DFT results

crystal & space group & functional & remark & formation enthalpy [eV/atom] \\
\hline
Mo$_{4}$N$_{3}$ (molybdenum nitride) & Cmmm, No. 65 & PET-OMAD-S (machine-learned potential) & - & -0.5 \\
HfW$_{4}$VN$_{6}$ (hafnium tungsten vanadium nitride) & P3m1, No. 156 & TPSS & not the ground state; doubtful: it includes the strain energy of another functional's geometry & -0.4 \\
AlVO$_{4}$ (aluminum vanadium oxide) & P2/c, No. 13 & LDA & - & -3.0 \\
Sc-Ag compound ScAg$_{5}$ & P4/mmm, No. 123 & r2SCAN & - & -0.1 \\
Sc-Pt-Ga compound ScPt$_{2}$Ga & P4/mmm, No. 123 & PBEsol & - & -1.0 \\
TiW$_{2}$MoSi$_{8}$ (titanium tungsten molybdenum silicide) & Cmmm, No. 65 & r²SCAN+SOC & - & -0.4 \\
MnCr$_{2}$S$_{4}$ (manganese chromium sulfide) & P$\bar{1}$, No. 2 & PET-OMat-S (machine-learned potential) & doubtful & -0.7 \\
Hf3VSi4 & Pmmm & PBEsol & - & -0.4 \\
Ta-Fe-In compound TaFe$_{2}$In & Fm$\bar{3}$m, No. 225 & MACE-MPA-0 (machine-learned potential) & - & 0.0 \\
Ti3Au & I4/mmm & rev-vdW-DF2 & - & -0.3 \\
Si$_{7}$Ge$_{5}$P$_{16}$ & P1, No. 1 & PBEsol & - & 0.0 \\
Ag$_{2}$InAlS$_{2}$Se$_{2}$ & P1, No. 1 & LDA & doubtful: it includes the strain energy of another functional's geometry & -0.5 \\